Computed values

We ran PBEsol on YHfCu2 (space group P4/mmm) and found that its lowest optical phonon at the zone centre (negative if imaginary) is 85.57 cm⁻¹.
We ran LDA on Sn2PbSi (space group P-6m2) (-3% uniaxial strain along [0001]) and found that its lowest optical phonon at the zone centre (negative if imaginary) is 20.60 cm⁻¹.
We ran PET-OMat-S+D3(BJ) (machine-learned potential) on Be2CdHgS4 (space group I-4, tetragonal) and found that its lowest optical phonon at the zone centre (negative if imaginary) is 58.46 cm⁻¹, its mean lattice thermal conductivity at 300 K is 3.766 W/(m K), its lattice thermal conductivity across the c axis at 300 K is 4.051 W/(m K), its lattice thermal conductivity along the c axis at 300 K is 3.196 W/(m K) and its mean lattice thermal conductivity at 300 K with a single isotope of each element is 3.836 W/(m K).
When YScCu2O2S2 (space group P4mm) is calculated with r2SCAN+D3(BJ)-ATM, the lowest optical phonon at the zone centre (negative if imaginary) is 42.16 cm⁻¹, the mean electronic relative permittivity is 7.074 and the long-wavelength refractive index (mean over directions) is 2.660.
We ran r2SCAN on Ca4As2ClBr (space group P2/m, monoclinic) and found that its lowest optical phonon at the zone centre (negative if imaginary) is 58.92 cm⁻¹.
When CdZn3Se4 (space group P-4m2, tetragonal) ((110) biaxial strain, ε = +1.5%) is calculated with HSE06, the lowest optical phonon at the zone centre (negative if imaginary) is 47.13 cm⁻¹.
We ran HSE06 on dhcp Pd (space group P6_3/mmc, hexagonal) and found that its lowest optical phonon at the zone centre (negative if imaginary) is 16.51 cm⁻¹.
When MgLa2SiO6 (space group I4/m, tetragonal) ((001) biaxial strain, ε = +1.2%) is calculated with r2SCAN, the lowest optical phonon at the zone centre (negative if imaginary) is -69.12 cm⁻¹, the mean electronic relative permittivity is 4.367, the long-wavelength refractive index (mean over directions) is 2.090 and the birefringence (extraordinary less ordinary index) is 0.024.
We ran r2SCAN on CsKAl2Pb2 (space group P4mm, tetragonal) and found that its lowest optical phonon at the zone centre (negative if imaginary) is 20.43 cm⁻¹.
We ran HSE06+D3 on Mg2H2O3 (space group P-3m1, trigonal) (uniaxially strained by -2% along [11-20]) and found that its lowest optical phonon at the zone centre (negative if imaginary) is 150.3 cm⁻¹.
When Sn3Si6C (space group Imm2) (+2% biaxial strain in the (001) plane) is calculated with PBEsol, the lowest optical phonon at the zone centre (negative if imaginary) is 54.18 cm⁻¹.
When RbGaH4 (space group F-43m, cubic) (ε_biax = +1% in the (111) plane, all other strains zero) is calculated with r2SCAN, the lowest optical phonon at the zone centre (negative if imaginary) is -47.99 cm⁻¹, the mean electronic relative permittivity is 2.485, the long-wavelength refractive index (mean over directions) is 1.577 and the birefringence (extraordinary less ordinary index) is 0.000.
When wolframite-type NiWO4 ((010) biaxial strain, ε = -0.75%) is calculated with HSE06 (remark: not the ground state), the lowest optical phonon at the zone centre (negative if imaginary) is 97.22 cm⁻¹.
We ran r2SCAN on Be3HgTe4 (space group P-43m) (-1.5% biaxial strain in the (110) plane) and found that its lowest optical phonon at the zone centre (negative if imaginary) is 51.29 cm⁻¹.
We ran HISS on L12 NbRh3 and found that its lowest optical phonon at the zone centre (negative if imaginary) is 155.2 cm⁻¹.
When Sr2PtH4 (space group I4/mmm, tetragonal) is calculated with r2SCAN, the lowest optical phonon at the zone centre (negative if imaginary) is 83.50 cm⁻¹.